CaCO3 (#62), (010) biaxial strain, ε = +2% by DFT-PBE => longest C–neighbour distance in the first coordination sphere 1.303 Å, perpendicular strain ε_⊥ along the (010) normal -1.410 %
Ta3Mo2VC6 (#6), (100) biaxial strain, ε = -1.5% by DFT-PBE => longest C–neighbour distance in the first coordination sphere 2.321 Å, perpendicular strain ε_⊥ along the (100) normal 1.223 %
ordered Si1.5Ge0.5C (#36), at a pressure of 8 GPa by DFT-PBEsol => longest C–neighbour distance in the first coordination sphere 1.916 Å, volume strain ε_V -5.138 %
ThCN (#12), (100) biaxial strain, ε = +2% by DFT-r2SCAN => longest C–neighbour distance in the first coordination sphere 1.253 Å